PBEsol run on anatase TiO₂ with 1 Be_Ti + 1 Be_i per 16 f.u., lowest-energy configuration found, zero stress, space group P1, axes of the ideal anatase cell with a ≤ b (remark: not checked against measurements; includes local shifts around the defects) finished: average polar shift of Ti in the a direction = 0.046 Å, b component of the average Ti polar displacement = 0.005 Å, mean polar displacement Δ_Ti along c = 0.019 Å
r2SCAN+rVV10 run on perovskite SrTiO₃ with 1 Ti replaced by Zr in a supercell of 4 formula units, coherently strained (001) film, biaxial ε∥ = +3%, P1 symmetry, referred to pseudocubic axes with b ≥ a (remark: not checked against measurements; for one orientation of the dopants; its symmetry isn't settled; omits the quantum motion that keeps real SrTiO3 non-polar; includes local shifts around the defects) finished: average polar shift of Ti in the a direction = 0.142 Å, b component of the average Ti polar displacement = 0.142 Å, mean polar displacement Δ_Ti along c = 0.006 Å
r2SCAN+rVV10 run on (001)-stacked superlattice of perovskite-structured SrTiO₃ and CaHfO₃, 1 and 1 cation planes in turn, stress-free, space group Pc, pseudocubic axes a ≤ b (remark: not checked against measurements; omits the quantum motion that keeps real SrTiO3 non-polar) finished: average polar shift of Ti in the a direction = 0.110 Å, b component of the average Ti polar displacement = 0.110 Å, mean polar displacement Δ_Ti along c = 0.074 Å
PBEsol run on perovskite SrTiO₃ with 4 Sr replaced by Ca in a supercell of 8 formula units, (111) epilayer with 0% biaxial strain, single SQS realization, P1 symmetry, pseudocubic lattice constants a ≤ b ≤ c (remark: not checked against measurements; the perovskite cell's tilts and polarity may come from its cation order; omits the quantum motion that keeps real SrTiO3 non-polar; includes local shifts around the defects) finished: average polar shift of Ti in the a direction = 0.000 Å, b component of the average Ti polar displacement = 0.034 Å, mean polar displacement Δ_Ti along c = 0.149 Å
r2SCAN+rVV10 run on TiO₂ (rutile phase, 8-f.u. supercell, 3 Ti replaced with Hf), one special quasirandom structure, stress-free, Imm2 symmetry, parent rutile axes with a ≤ b (remark: not checked against measurements; undoped rutile TiO2 comes out much too soft; includes local shifts around the defects) finished: average polar shift of Ti in the a direction = 0.087 Å, b component of the average Ti polar displacement = 0.087 Å, mean polar displacement Δ_Ti along c = 0.000 Å
LDA run on SrTiO₃ perovskite (1 Y replacing Ti, 1 H interstitial, 4-f.u. cell), stress-free P1 cell, most stable ordering found, pseudocubic frame with a ≤ b ≤ c (remark: not checked against measurements; omits the quantum motion that keeps real SrTiO3 non-polar; includes local shifts around the defects) finished: average polar shift of Ti in the a direction = 0.004 Å, b component of the average Ti polar displacement = 0.009 Å, mean polar displacement Δ_Ti along c = 0.129 Å
r2SCAN+rVV10 run on perovskite SrTiO3 with 1 Sc for Ti and 1 F for O in 4 formula units, lowest arrangement found, stress-free, space group P1, pseudocubic axes a ≤ b ≤ c (remark: not checked against measurements; functionals disagree on how polar it is; omits the quantum motion that keeps real SrTiO3 non-polar; includes local shifts around the defects) finished: average polar shift of Ti in the a direction = 0.020 Å, b component of the average Ti polar displacement = 0.019 Å, mean polar displacement Δ_Ti along c = 0.043 Å
LDA run on TiO₂ in the rutile structure with Ti partially replaced by La and Sb (1 and 1, respectively, in 8 formula units), lowest-energy configuration found, relaxed to zero stress, space group C2, parent rutile axes with a ≤ b (remark: not checked against measurements; the rutile cell is partly reconstructed; functionals give different forms of the rutile cell; undoped rutile TiO2 comes out much too soft; includes local shifts around the defects) finished: average polar shift of Ti in the a direction = 0.008 Å, b component of the average Ti polar displacement = 0.008 Å, mean polar displacement Δ_Ti along c = 0.000 Å